First-principles data

Al1 Ga2 In1 O6 (space group R3), +1% [1-100] uniaxial strain, lateral dimensions fixed | DFT-r2SCAN | mean distance to the nearest neighbour 1.941 Å | shortest distance from O to its first shell of neighbours 1.912 Å | longest distance from O to its first shell of neighbours 2.281 Å
O1 Sb2 Si2 (space group I4/mmm), same cell size and shape as Si2As2O | DFT-PBE | mean distance to the nearest neighbour 1.966 Å | mean distance from the Sb site to its 4 nearest neighbours 2.512 Å
Hg2SnSe2Te (space group I4/mmm), on the lattice of Pb2SnSe2Te | DFT (LDA) | mean distance to the nearest neighbour 2.963 Å | mean distance from the Hg site to its 6 nearest neighbours 3.053 Å
molybdenum mononitride (space group P6_3/mmc), shear strain of +1.8% between the [1-100] and [0001] directions | DFT-PBE | mean distance to the nearest neighbour 2.150 Å | shortest distance from Mo to its first shell of neighbours 2.131 Å | longest distance from Mo to its first shell of neighbours 2.235 Å
O6 Re1 W1 (space group P4/mmm) | DFT (LDA) (remark: doubtful) | mean distance to the nearest neighbour 1.876 Å | lattice constant a 5.332 Å | lattice constant c 3.769 Å | mean distance from the Re site to its 5 nearest neighbours 1.873 Å
Al4 As2 P1 Sb1 (space group Pmm2), +3% biaxial (001) strain at constant perpendicular cell length | DFT-PBEsol | mean distance to the nearest neighbour 2.491 Å | shortest distance from P to its first shell of neighbours 2.411 Å | longest distance from P to its first shell of neighbours 2.472 Å
zinc rhodium oxide spinel, same cell size and shape as MnRh2O4 | DFT-r2SCAN | mean distance to the nearest neighbour 2.037 Å | mean distance from the Zn site to its 4 nearest neighbours 2.025 Å
V8N5 (space group Cmmm), on the lattice of Nb8N5 | DFT-PBE | mean distance to the nearest neighbour 2.100 Å | mean distance from the V site to its first shell of neighbours 2.162 Å